First-principles data

NiTeO4(110) in Imma, orthorhombic (8.5 Å film) was studied in PET-OMat-S+D3(BJ) (machine-learned potential) (remark: not the ground state), where its surface energy equals 0.88 J/m². RuZnSn4 in I4/mcm, tetragonal was studied in MS-B86bl (remark: doubtful), where its density of states within about 0.4 eV of the Fermi level equals 0.299 states/eV per atom. Ba substituting for Ti in C15 TiCo2 in Fd-3m (1 in 8) was studied in DFT (PBEsol), where its density of states within about 0.4 eV of the Fermi level equals 1.353 states/eV per atom. Within DFT (PBEsol), niobium at the indium position in Ni3In in P63/mmc, hexagonal (1 in 6) is found to have a density of states within about 0.4 eV of the Fermi level of 1.143 states/eV per atom and a largest spin moment on one atom of 0.000 μB. A neutral interstitial hydrogen atom in Ca4HfNb3N8 in R-3m, rhombohedral (32-atom cell, from the pure elements) was studied in r2SCAN+SOC (remark: doubtful: it includes the strain energy of another functional's geometry), where its formation energy equals 1.10 eV. Within hybrid DFT (HSE06), a neutral indium vacancy (site 2 of 4) in CaSc2In9 in P4/mmm, tetragonal (24-atom cell, from the pure elements) (remark: doubtful: it includes the strain energy of another functional's geometry) is found to have a formation energy of 0.90 eV. A neutral interstitial hydrogen atom in AgCo2GaF8 in Cmmm, orthorhombic (24-atom cell) was studied in DFT (r2SCAN) (remark: not the ground state), where its net spin moment of the cell equals 11 μB and its largest spin moment on one atom equals 2.501 μB. Within r2SCAN+D3(BJ), a sheet of PtTeSe4 in C2/m (2 layers) is found to have an electron affinity of 4.81 eV. Within HSE12, a neutral sulfur-on-selenium antisite defect in NaSeAsS in Cc, monoclinic (32-atom cell) is found to have a theoretical widest gap near the Fermi level of 2.037 eV and a theoretical gap between filled and empty levels of 2.037 eV. Within r2SCAN+D3(BJ), ScRhPtSn in I-4m2, tetragonal is found to have a formation energy of -0.97 eV per atom. Within DFT (r2SCAN), a film, in (100) orientation, of CaZn2GaAl (about 10 Å thick ({100} on the underlying tetragonal axes), with In for the outermost Al) is found to have a theoretical band gap of 0.00 eV. Within hybrid DFT (HSE06), ScNiCu(100) in Cmcm, orthorhombic (7.9 Å film) is found to have a work function of 3.89 eV.